{"compound": "Mo1 N2 Nb1", "space_group": "P-3m1, trigonal", "method": "PET-OMat-S (machine-learned potential)", "stiffness matrix element C44 [GPa]": 243.2}